Simulation summary

Crystal; Space group; Method; Result
AgRhMg6; I4/mmm, no. 139; r2SCAN meta-GGA; "imaginary part of the dielectric constant due to interband transitions at 0.5 eV 62; imaginary part of the dielectric constant due to interband transitions at 0.75 eV 55; imaginary part of the dielectric constant due to interband transitions at 1 eV 38; imaginary part of the dielectric constant due to interband transitions at 1.25 eV 22; imaginary part of the dielectric constant due to interband transitions at 1.5 eV 22; imaginary part of the dielectric constant due to interband transitions at 2 eV 18"
FeCrB2; Amm2, no. 38; r2SCAN meta-GGA; "imaginary part of the dielectric constant due to interband transitions at 0.5 eV 25; imaginary part of the dielectric constant due to interband transitions at 0.75 eV 27; imaginary part of the dielectric constant due to interband transitions at 1 eV 37; imaginary part of the dielectric constant due to interband transitions at 1.25 eV 34; imaginary part of the dielectric constant due to interband transitions at 1.5 eV 27; imaginary part of the dielectric constant due to interband transitions at 2 eV 24"
CoTiP; Pnma, no. 62; r2SCAN meta-GGA; "imaginary part of the dielectric constant due to interband transitions at 0.5 eV 37; imaginary part of the dielectric constant due to interband transitions at 0.75 eV 25; imaginary part of the dielectric constant due to interband transitions at 1 eV 37; imaginary part of the dielectric constant due to interband transitions at 1.25 eV 41; imaginary part of the dielectric constant due to interband transitions at 1.5 eV 35; imaginary part of the dielectric constant due to interband transitions at 2 eV 24"
Y3Zn9Al2; Immm; r2SCAN meta-GGA; "imaginary part of the dielectric constant due to interband transitions at 3 eV 13; imaginary part of the dielectric constant due to interband transitions at 5 eV 8.2"
Ga6RhY; P4/mmm, no. 123; r2SCAN meta-GGA; "imaginary part of the dielectric constant due to interband transitions at 3 eV 17; imaginary part of the dielectric constant due to interband transitions at 5 eV 8.5"
Al5Pd3Sr; Cmcm, no. 63; r2SCAN meta-GGA; "imaginary part of the dielectric constant due to interband transitions at 3 eV 9.9; imaginary part of the dielectric constant due to interband transitions at 5 eV 4.7"
cubic TiS2; -; r2SCAN meta-GGA; "imaginary part of the dielectric constant due to interband transitions at 0.5 eV 7.9; imaginary part of the dielectric constant due to interband transitions at 0.75 eV 6.3; imaginary part of the dielectric constant due to interband transitions at 1 eV 7.2; imaginary part of the dielectric constant due to interband transitions at 1.25 eV 11; imaginary part of the dielectric constant due to interband transitions at 1.5 eV 14; imaginary part of the dielectric constant due to interband transitions at 2 eV 16"
Mn3Ta2Si; P6_3/mmc, no. 194; r2SCAN meta-GGA; "imaginary part of the dielectric constant due to interband transitions at 3 eV 17; imaginary part of the dielectric constant due to interband transitions at 5 eV 12"
τ-boride Ni21Sc2B6; -; r2SCAN meta-GGA; "imaginary part of the dielectric constant due to interband transitions at 3 eV 13; imaginary part of the dielectric constant due to interband transitions at 5 eV 7.9"
BiPdBa; P-6m2, no. 187; r2SCAN+rVV10; "imaginary part of the dielectric constant due to interband transitions at 3 eV 5.1; imaginary part of the dielectric constant due to interband transitions at 5 eV 5.1"
Zn8CuMg3; R3m, no. 160; r2SCAN meta-GGA; "imaginary part of the dielectric constant due to interband transitions at 3 eV 12; imaginary part of the dielectric constant due to interband transitions at 5 eV 2.5"
Ba2InGa3Al4; P-4m2; r2SCAN meta-GGA; "imaginary part of the dielectric constant due to interband transitions at 0.5 eV 37; imaginary part of the dielectric constant due to interband transitions at 0.75 eV 31; imaginary part of the dielectric constant due to interband transitions at 1 eV 24; imaginary part of the dielectric constant due to interband transitions at 1.25 eV 22; imaginary part of the dielectric constant due to interband transitions at 1.5 eV 24; imaginary part of the dielectric constant due to interband transitions at 2 eV 29"
AgVTi; I4/mmm, no. 139; r2SCAN meta-GGA; "imaginary part of the dielectric constant due to interband transitions at 0.5 eV 76; imaginary part of the dielectric constant due to interband transitions at 0.75 eV 57; imaginary part of the dielectric constant due to interband transitions at 1 eV 38; imaginary part of the dielectric constant due to interband transitions at 1.25 eV 31; imaginary part of the dielectric constant due to interband transitions at 1.5 eV 31; imaginary part of the dielectric constant due to interband transitions at 2 eV 23"
TiVWMn; F-43m; r2SCAN meta-GGA; "imaginary part of the dielectric constant due to interband transitions at 0.5 eV 74; imaginary part of the dielectric constant due to interband transitions at 0.75 eV 35; imaginary part of the dielectric constant due to interband transitions at 1 eV 22; imaginary part of the dielectric constant due to interband transitions at 1.25 eV 21; imaginary part of the dielectric constant due to interband transitions at 1.5 eV 25; imaginary part of the dielectric constant due to interband transitions at 2 eV 36"
AuBaGe3; I4mm, no. 107; r2SCAN meta-GGA; "imaginary part of the dielectric constant due to interband transitions at 3 eV 16; imaginary part of the dielectric constant due to interband transitions at 5 eV 6.9"
Pt2Ca3Ge4; C2/m, no. 12; r2SCAN meta-GGA; "imaginary part of the dielectric constant due to interband transitions at 3 eV 12; imaginary part of the dielectric constant due to interband transitions at 5 eV 6.1"
Au5AgCu6; Cmmm, no. 65; r2SCAN meta-GGA; "imaginary part of the dielectric constant due to interband transitions at 0.5 eV 36; imaginary part of the dielectric constant due to interband transitions at 0.75 eV 14; imaginary part of the dielectric constant due to interband transitions at 1 eV 5.5; imaginary part of the dielectric constant due to interband transitions at 1.25 eV 2.8; imaginary part of the dielectric constant due to interband transitions at 1.5 eV 2.0; imaginary part of the dielectric constant due to interband transitions at 2 eV 6.3"
ZnCo2Ta2; P4/mbm, no. 127; r2SCAN meta-GGA; "imaginary part of the dielectric constant due to interband transitions at 0.5 eV 64; imaginary part of the dielectric constant due to interband transitions at 0.75 eV 47; imaginary part of the dielectric constant due to interband transitions at 1 eV 30; imaginary part of the dielectric constant due to interband transitions at 1.25 eV 26; imaginary part of the dielectric constant due to interband transitions at 1.5 eV 27; imaginary part of the dielectric constant due to interband transitions at 2 eV 24"
ZnRh3Ca2Ge4; P-4m2, no. 115; r2SCAN meta-GGA; "imaginary part of the dielectric constant due to interband transitions at 0.5 eV 88; imaginary part of the dielectric constant due to interband transitions at 0.75 eV 55; imaginary part of the dielectric constant due to interband transitions at 1 eV 35; imaginary part of the dielectric constant due to interband transitions at 1.25 eV 26; imaginary part of the dielectric constant due to interband transitions at 1.5 eV 17; imaginary part of the dielectric constant due to interband transitions at 2 eV 8.2"
SrAlSi2; P-3m1; r2SCAN meta-GGA; "imaginary part of the dielectric constant due to interband transitions at 3 eV 19; imaginary part of the dielectric constant due to interband transitions at 5 eV 9.9"
Zn2Pd3Si; Cmmm, no. 65; r2SCAN meta-GGA; "imaginary part of the dielectric constant due to interband transitions at 3 eV 6.6; imaginary part of the dielectric constant due to interband transitions at 5 eV 6.3"
SnSe3; P2_1/m, no. 11; r2SCAN+rVV10; "imaginary part of the dielectric constant due to interband transitions at 0.5 eV 24; imaginary part of the dielectric constant due to interband transitions at 0.75 eV 28; imaginary part of the dielectric constant due to interband transitions at 1 eV 34; imaginary part of the dielectric constant due to interband transitions at 1.25 eV 24; imaginary part of the dielectric constant due to interband transitions at 1.5 eV 19; imaginary part of the dielectric constant due to interband transitions at 2 eV 16"
Al4Au4Ba3; I-43m, no. 217; r2SCAN meta-GGA; "imaginary part of the dielectric constant due to interband transitions at 0.5 eV 51; imaginary part of the dielectric constant due to interband transitions at 0.75 eV 44; imaginary part of the dielectric constant due to interband transitions at 1 eV 41; imaginary part of the dielectric constant due to interband transitions at 1.25 eV 23; imaginary part of the dielectric constant due to interband transitions at 1.5 eV 23; imaginary part of the dielectric constant due to interband transitions at 2 eV 13"
Pd5MnP; P4/mmm, no. 123; r2SCAN meta-GGA; "imaginary part of the dielectric constant due to interband transitions at 3 eV 13; imaginary part of the dielectric constant due to interband transitions at 5 eV 5.8"
ZrRuAl2; P4/mmm; r2SCAN meta-GGA; "imaginary part of the dielectric constant due to interband transitions at 3 eV 13; imaginary part of the dielectric constant due to interband transitions at 5 eV 6.5"
Ga5Ir2; C2/c, no. 15; r2SCAN meta-GGA; "imaginary part of the dielectric constant due to interband transitions at 3 eV 19; imaginary part of the dielectric constant due to interband transitions at 5 eV 12"
LaY2Rh3; P-3m1; r2SCAN meta-GGA; "imaginary part of the dielectric constant due to interband transitions at 3 eV 11; imaginary part of the dielectric constant due to interband transitions at 5 eV 8.2"
InPt7; Fm-3m, no. 225; r2SCAN meta-GGA; "imaginary part of the dielectric constant due to interband transitions at 3 eV 10; imaginary part of the dielectric constant due to interband transitions at 5 eV 5.3"
TaNi9Ge2; P4/mmm; r2SCAN meta-GGA; "imaginary part of the dielectric constant due to interband transitions at 3 eV 17; imaginary part of the dielectric constant due to interband transitions at 5 eV 9.1"
TiHfCSe; P6_3mc, no. 186; r2SCAN meta-GGA; "imaginary part of the dielectric constant due to interband transitions at 3 eV 8.2; imaginary part of the dielectric constant due to interband transitions at 5 eV 13"
GaRh4Si3; R3, no. 146; r2SCAN meta-GGA; "imaginary part of the dielectric constant due to interband transitions at 3 eV 17; imaginary part of the dielectric constant due to interband transitions at 5 eV 11"
In3Cu3Sr; Pmmn, no. 59; r2SCAN meta-GGA; "imaginary part of the dielectric constant due to interband transitions at 0.5 eV 105; imaginary part of the dielectric constant due to interband transitions at 0.75 eV 71; imaginary part of the dielectric constant due to interband transitions at 1 eV 53; imaginary part of the dielectric constant due to interband transitions at 1.25 eV 38; imaginary part of the dielectric constant due to interband transitions at 1.5 eV 25; imaginary part of the dielectric constant due to interband transitions at 2 eV 12"